DFT results

monoclinic NiFe8(60-1) surface (C2/m) by r2SCAN -> surface energy 2.53 J/m²
orthorhombic Sn2NaSe3(103) surface (Immm) by r²SCAN+rVV10 -> surface energy 0.35 J/m²
tetragonal ordered FeGa0.2Al0.8(111) surface (P4/mmm) by r2SCAN -> surface energy 1.90 J/m²
monoclinic Pt3Nb(201) surface (P2_1/m) by r2SCAN -> surface energy 2.17 J/m²
orthorhombic Zr6ON2(103) surface (Pnnm) by r2SCAN -> surface energy 2.02 J/m²
rhombohedral Co12Mn5Y2(11-23) surface (R-3m) by r2SCAN -> surface energy 1.83 J/m²
orthorhombic Zr4BN3(201) surface (Cmmm) by r2SCAN -> surface energy 1.53 J/m²
Zr4CuGe (I422), (101) surface by r2SCAN -> surface energy 1.81 J/m²